First-principles data

FeWN2 (space group P63mc) by r2SCAN => volume 9.8 Å3/atom
GdZr3N4 (gadolinium zirconium nitride) (space group Pm-3m) by r2SCAN => ΔH_f -1.84 eV per atom
K3Sr16Sm5Sb2S22 (space group Cm) by HSE06 (remark: 4f levels left out) => calculated band gap with SOC 1.66 eV
Li4Th2Bi2Te3 (lithium thorium bismuth telluride) (space group R-3m) by r2SCAN+D4 => shear elastic modulus 15 GPa, Young's modulus 38 GPa
KGdAc2O4I2 (space group P4/mmm) by r2SCAN+rVV10 => ΔH_f -3.05 eV per atom
Ti2SnO6 (titanium tin oxide) (space group P42/mnm), missing O atom by the study of a defect (r2SCAN, against HSE06's band edges) => O vacancy formation energy under O-poor conditions with the Fermi level at mid-gap -0.32 eV
Cs2C13As3 (space group P-3) by r2SCAN+rVV10 => magnetization M 0.00 Bohr magnetons per atom
Sc4ZrC3SbHF (space group P63mc) by r2SCAN => volume 14.1 Å3/atom